the reaction Si3H8* → SiH3SiHSiH3* + H* on Si-terminated Mo3Si(110) precovered with 14.8 F per nm², 1.35 nm² cell by optB88-vdW//rev-vdW-DF2 (remark: the same calculation in rev-vdW-DF2 missed its lab check on clean surfaces' barriers; the surface itself rearranges; counts from the reactant's rearranged layer; may include a further rebuilding of the surface; it binds differently on the clean surface) => change in apparent activation energy relative to the clean surface, both measured from the gas phase 2.21 eV
In-Ga-Zn oxide (amorphous, 1:1:2 metal atomic ratio), In atom (neighbours O at 2.04, 2.06, 2.06 and 2.11 Å; nearest metal Zn at 2.91 Å; 5.27 Å from the defect) at an O vacancy with one H 4.3 Å away (charge 0; as H on metal; the missing O was bonded to 2 In and 2 Zn; the metals nearest to the vacant site are Zn at 1.9 Å, In at 2.1 Å, Zn at 2.2 Å, Zn at 2.6 Å and Zn at 3.2 Å) by HSE06 on r²SCAN geometries (remark: not checked against measurements; a learned potential made the glass; it may ionize in a larger cell; this method's Ga and In couplings were 30 to 70% too small in two measured radicals; the isotropic part lacks core polarization; this form is never the stable one in HSE06) => Fermi contact term for ¹¹⁵In 75.3 MHz, ¹¹⁵In hyperfine coupling tensor principal component (smallest in magnitude) 74.0 MHz, second-strongest principal hyperfine coupling to the indium-115 nucleus 74.5 MHz, principal ¹¹⁵In hyperfine coupling constant of greatest magnitude 77.4 MHz
Cl on O's site in amorphous Ga-Zn oxide (Ga:Zn = 2:1), Fermi level at the conduction band minimum, against ½Cl2 and ½O2 by HISS (remark: a learned potential made the glass; not checked against measurements; some of its traps are shallow in r2SCAN, and may ionise in a larger cell) => standard deviation of the defect formation energy across sites (q = -1) 0.58 eV
amorphous In-Ga oxide (In:Ga = 2:1), O atom (neighbours Ga at 2.07 Å (which has 5 O), In at 2.15 Å (6 O), In at 2.23 Å (5 O), In at 2.30 Å (6 O)), defect-free, quenched sample 5, 1 eV broadening, energy scale calibrated to ZnO's measured peak by LAK with a full core hole on r²SCAN geometries (remark: such values missed their lab check; a learned potential made the glass) => E_onset (O K-edge, σ = 0.25 Mb) 531.82 eV, E_centroid (O K-edge XAS, 528–548 eV) 538.16 eV, energy position of peak 1 of 2 in the O K-edge X-ray absorption near-edge structure 533.9 eV, position of the 2nd of 2 oxygen K-edge absorption peaks 539.4 eV
Al2SbAs (space group P-4m2), Se on As's site, an ordered alloy, with the pure elements as reservoirs by rev-vdW-DF2 with HSE06 band edges (remark: not checked against measurements) => defect formation energy at mid-gap -0.27 eV, most stable charge state with the Fermi level at midgap 1 e
SiO₂(101) surface (α-cristobalite) bearing 4.9 OH/nm² as single silanols, reaction O-H* + SbBr3 → O-SbBr2* + HBr (first ligand exchange), lateral cell area of 1.63 nm² by rev-vdW-DF2//r²SCAN+rVV10 (remark: not checked against measurements) => adsorption energy before reaction (negative if bound) -0.62 eV, overall reaction energy, from separated reactants to separated products 0.40 eV, E_rxn at the most stable site found (separated products vs. separated reactants) 0.20 eV, energy of reaction from isolated reactants to adsorbed products, before any product desorbs -0.13 eV, desorption energy of the gaseous product 0.53 eV
monoclinic HfO₂(-111) hydroxylated to 2.3 bridged and 2.3 terminal OH groups/nm², surface Hf atom (bonded to 6 O, and to Si of the adsorbate; 1.8 Å below the adsorbate-free surface's top heavy atom) beside intact adsorbed SiF2, adsorption density 0.76 nm⁻² by PBEsol ΔSCF on r²SCAN+rVV10 geometries (remark: its lab check passed, but had no case like this; its calibration, in a metal, may not carry over; less sure for a transition metal in a compound) => Hf 4f7/2 binding energy (referenced to the vacuum level of the adsorbate-free surface, calibrated to one measured line) 20.85 eV
C_i near the Al₂O₃/4H-SiC(0001) interface, 4.0 Å deep in amorphous Al₂O₃, counted from interface 2 (C face (000-1) of 4H-SiC), coordinated by 1 Al and 2 O at charge +2, by 5 Al at charge -4 by r2SCAN (remark: one site in one model; the glass itself may hold the carrier; includes a wider rearrangement of the stack; the defect moves or rebonds away from this site; its depth differs with its charge; the same calculation in HSE06 missed its lab check) => (-3/-4) charge transition level above the VBM of 4H-SiC 2.48 eV
AlN:Ca,Ti (8.33 and 8.33 cat%, respectively), layered hexagonal structure with the layers fixed flat, +2% biaxial strain relative to the wurtzite phase's (0001) plane, one Al₄₀Ca₄Ti₄N₄₈ SQS cell by PBEsol (remark: not checked against measurements) => energy relative to the wurtzite film 192.7 meV per formula unit
clean Rh(111), band of the skeletal bend at C bonded to Ni, O and Rh (mixed with the antisymmetric Ni-C stretch of C bonded to Ni, O and Rh; the lower in wavenumber of 2 such; one mode per cell) at the reacting site after the step Ni(CO)4 → Ni(CO)3* + CO*, A_cell = 1.0 nm² by r²SCAN+rVV10 (remark: such values missed their lab check in r2SCAN+rVV10; the product may have lower forms) => vibrational frequency in the harmonic approximation 304 cm^-1
Ir(111) surface with a 1/4 ML (2×2) oxygen overlayer in fcc hollow sites, C atom (bonded to H and C, and to 2 Ir of the surface) of intact adsorbed C2H2, adsorption density 0.98 nm⁻² by r²SCAN on r²SCAN+rVV10 geometries (remark: a bond of the surface opens) => net Bader charge of the carbon atom in the ground state -0.27 e, final-state partial charge on C from Bader analysis, including the charge of the core hole -1.10 e, increase in the adsorbate's Bader electron population with the core hole (an overestimate of the charge transfer) 0.95
α-Al2O3 (space group R-3c), interstitial W, net spin 1 μB at charge +3 and 2 μB at charge +2, in a metastable form at charge +3 by HSE06 (remark: one charge is never the lowest (negative U); the same atoms are lower as another defect; such barriers missed their lab check, and real ones can be far lower) => Marcus barrier for hole capture in charge state +2 0.90 eV